With detailed balance with unit sticking on r2SCAN+rVV10//rev-vdW-DF2, we obtain for PF3 adsorbed on Ru(0001) (remark: the same calculation in rev-vdW-DF2 missed its lab check on binding energies) a log10 of the rate constant for desorption in s⁻¹ at 200 °C of -6.4, a log10 of the rate constant for desorption in s⁻¹ at 300 °C of -2.5 and a log10 of the rate constant for desorption in s⁻¹ at 400 °C of 0.3.

With detailed balance with unit sticking on optB88-vdW//rev-vdW-DF2, we obtain for CH$_3$NCH$_2$ adsorbed on the Mo(110) surface (remark: the same calculation in rev-vdW-DF2 missed its lab check on binding energies) a log10 of the rate constant for desorption in s⁻¹ at 200 °C of -9.5, a log10 of the rate constant for desorption in s⁻¹ at 300 °C of -4.8 and a log10 of the rate constant for desorption in s⁻¹ at 400 °C of -1.5.

With detailed balance with unit sticking on optB88-vdW//rev-vdW-DF2, we obtain for Ir(CH$_2$CHCH$_2$)(CO)$_3$ adsorbed on the Ir(111) surface (remark: the same calculation in rev-vdW-DF2 missed its lab check on binding energies; a bond is so stretched that an adsorbate may be little more than its pieces; a ligand is bound by another atom than usual; some starts fell apart, so it may be short-lived) a log10 of the rate constant for desorption in s⁻¹ at 200 °C of -19.6, a log10 of the rate constant for desorption in s⁻¹ at 300 °C of -12.7 and a log10 of the rate constant for desorption in s⁻¹ at 400 °C of -7.8.

Calculations on Ni(acac)2 adsorbed on Al/Ni-terminated NiAl(110) (acac: acetylacetonate) with detailed balance with unit sticking on optB88-vdW//rev-vdW-DF2 (remark: the same calculation in rev-vdW-DF2 missed its lab check on binding energies) yield a log10 of the rate constant for desorption in s⁻¹ at 200 °C of -3.6, a log10 of the rate constant for desorption in s⁻¹ at 300 °C of 0.1 and a log10 of the rate constant for desorption in s⁻¹ at 400 °C of 2.6.

With detailed balance with unit sticking on optB88-vdW//rev-vdW-DF2, we obtain for a TiF$_4$ surface species on C54-TiSi$_2$(131) with Si and Ti in the outermost layer (axis lengths a < b < c) (remark: the same calculation in rev-vdW-DF2 missed its lab check on binding energies; some starts fell apart, so it may be short-lived) a log10 of the rate constant for desorption in s⁻¹ at 200 °C of -11.2, a log10 of the rate constant for desorption in s⁻¹ at 300 °C of -6.4 and a log10 of the rate constant for desorption in s⁻¹ at 400 °C of -3.1.

With detailed balance with unit sticking on rev-vdW-DF2, we obtain for SiH3Cl adsorbed on Ni/Si-terminated NiSi(010) (axes b < a < c) (remark: this method missed its lab check on binding energies; some starts fell apart, so it may be short-lived) a log10 of the rate constant for desorption in s⁻¹ at 200 °C of 6.7, a log10 of the rate constant for desorption in s⁻¹ at 300 °C of 8.4 and a log10 of the rate constant for desorption in s⁻¹ at 400 °C of 9.6.

Calculations on SiH$_3$Br on tetragonal WSi$_2$(112) with Si termination with detailed balance with unit sticking on optB88-vdW//rev-vdW-DF2 (remark: the same calculation in rev-vdW-DF2 missed its lab check on binding energies) yield a log10 of the rate constant for desorption in s⁻¹ at 200 °C of 11.0, a log10 of the rate constant for desorption in s⁻¹ at 300 °C of 11.7 and a log10 of the rate constant for desorption in s⁻¹ at 400 °C of 12.1.

Calculations on SiF$_3$I on tetragonal MoSi$_2$(112) with Si termination with detailed balance with unit sticking on optB88-vdW//rev-vdW-DF2 (remark: the same calculation in rev-vdW-DF2 missed its lab check on binding energies) yield a log10 of the rate constant for desorption in s⁻¹ at 200 °C of 11.9, a log10 of the rate constant for desorption in s⁻¹ at 300 °C of 12.5 and a log10 of the rate constant for desorption in s⁻¹ at 400 °C of 12.9.

Calculations on Cl_ad on TiAl(110) (γ phase, Al-terminated) with detailed balance with unit sticking on r2SCAN+rVV10//rev-vdW-DF2 (remark: the same calculation in rev-vdW-DF2 missed its lab check on binding energies; the slab's lower magnetic state isn't used) yield a log10 of the rate constant for desorption in s⁻¹ at 200 °C of -24.1, a log10 of the rate constant for desorption in s⁻¹ at 300 °C of -17.5 and a log10 of the rate constant for desorption in s⁻¹ at 400 °C of -12.8.

Calculations on Al(CH3CH(CH2)CH3)2Br adsorbed on Al/Sc-terminated Al3Sc(111) with detailed balance with unit sticking on optB88-vdW//rev-vdW-DF2 (remark: the same calculation in rev-vdW-DF2 missed its lab check on binding energies) yield a log10 of the rate constant for desorption in s⁻¹ at 200 °C of -2.4, a log10 of the rate constant for desorption in s⁻¹ at 300 °C of 1.3 and a log10 of the rate constant for desorption in s⁻¹ at 400 °C of 3.9.

Calculations on SiCl$_3$F on MnP-type RhSi(011), Si-terminated, in the b < a < c axis setting with detailed balance with unit sticking on rev-vdW-DF2 (remark: this method missed its lab check on binding energies) yield a log10 of the rate constant for desorption in s⁻¹ at 200 °C of 12.2, a log10 of the rate constant for desorption in s⁻¹ at 300 °C of 12.8 and a log10 of the rate constant for desorption in s⁻¹ at 400 °C of 13.2.

Calculations on AlCpI2 adsorbed on Al/Co-terminated CoAl(110) with detailed balance with unit sticking on rev-vdW-DF2 (remark: this method missed its lab check on binding energies; a bond is so stretched that an adsorbate may be little more than its pieces; close to its periodic image, so may depend on the cell's size) yield a log10 of the rate constant for desorption in s⁻¹ at 200 °C of -24.9, a log10 of the rate constant for desorption in s⁻¹ at 300 °C of -17.1 and a log10 of the rate constant for desorption in s⁻¹ at 400 °C of -11.7.

Calculations on surface-bound CH$_3$CH(CH$_3$)CH$_3$ on (001)-oriented, Mo/N-terminated beta-phase Mo$_2$N with detailed balance with unit sticking on optB88-vdW//rev-vdW-DF2 (remark: the same calculation in rev-vdW-DF2 missed its lab check on binding energies) yield a log10 of the rate constant for desorption in s⁻¹ at 200 °C of 9.1, a log10 of the rate constant for desorption in s⁻¹ at 300 °C of 10.2 and a log10 of the rate constant for desorption in s⁻¹ at 400 °C of 10.9.

With detailed balance with unit sticking on rev-vdW-DF2, we obtain for the Hacac/Cu(111) adsorption system (Hacac: acetylacetone (enol)) (remark: this method missed its lab check on binding energies) a log10 of the rate constant for desorption in s⁻¹ at 200 °C of 10.8, a log10 of the rate constant for desorption in s⁻¹ at 300 °C of 11.7 and a log10 of the rate constant for desorption in s⁻¹ at 400 °C of 12.3.

Calculations on H$_2$O adsorbed on the Rh(211) surface with detailed balance with unit sticking on RPBE//rev-vdW-DF2 (remark: the same calculation in rev-vdW-DF2 missed its lab check on binding energies) yield a log10 of the rate constant for desorption in s⁻¹ at 200 °C of 12.8, a log10 of the rate constant for desorption in s⁻¹ at 300 °C of 13.0 and a log10 of the rate constant for desorption in s⁻¹ at 400 °C of 13.2.

Calculations on surface-bound SiCl$_2$ on silicon-terminated Mo$_3$Si(110) with detailed balance with unit sticking on RPBE//rev-vdW-DF2 (remark: the same calculation in rev-vdW-DF2 missed its lab check on binding energies) yield a log10 of the rate constant for desorption in s⁻¹ at 200 °C of 0.5, a log10 of the rate constant for desorption in s⁻¹ at 300 °C of 3.4 and a log10 of the rate constant for desorption in s⁻¹ at 400 °C of 5.3.